{"compound": "monoclinic NbP2", "space_group": "C2/m", "system": "+3.6% axial strain in the [010] direction", "method": "DFT-r2SCAN", "strain-induced change in total energy [meV per atom]": 14.20, "σ_uniaxial (tensile > 0) [GPa]": 7.576}